First-principles data

When As on N's site next to Fe on Ga's site in wurtzite GaN [P63mc] (charge -1, spin 2, about C1 symmetry, nucleus: Ga with 4 N at 1.90 to 1.96 Å, 3.23 Å from the atom with the most spin) is calculated with HSE06 (remark: the isotropic part lacks core polarization), the ⁶⁹Ga principal hyperfine coupling constant (smallest in magnitude) is 10.8 MHz, the ⁶⁹Ga principal hyperfine coupling constant (second largest in magnitude) is 11.5 MHz and the largest-magnitude principal value of the ⁶⁹Ga hyperfine tensor is 13.5 MHz.
We ran HSE06 on Pt on Si's site near the interface of pseudomorphic Si0.75Ge0.25 on Si(001) (d = 2.1 Å from interface 1 into Si0.75Ge0.25, NN: 4 Si) (remark: one site in one model; this method missed its lab check) and found that its isotropic hyperfine coupling constant A_iso of the 195Pt nucleus with the most spin density, charge state -1 is -285.5 MHz.
We ran HSE06 on r2SCAN+rVV10 geometries on polar orthorhombic (Pca21) Hf0.5Zr0.5O2 with Ca on 6.25% of the cation sites and Ta on 12.5% of the cation sites (stress-free, one quasi-random Hf13Zr13Ta4Ca2O64 cell, uniform polarization reversal with oxygen crossing the cation planes, through Pbcm) and found that its calculated bandgap (at the transition state) is 4.8 eV.
When the product complex of the gas-phase reaction MoO2(acac)2 + Si(NH2)3 → MoO(acac)2 + Si(O)(NH2)3 (doublet; second reactant: a molecular model of a K centre, which is a threefold Si with an unpaired electron; surface modeled: silicon nitride; acac: acetylacetonate) is calculated with PW6B95-D3(BJ)//ωB97X-D3(BJ) (ωB97X-V for some structures) (remark: not checked against measurements), the 298 K enthalpy referenced to the isolated reactants is -354.3 kJ mol⁻¹.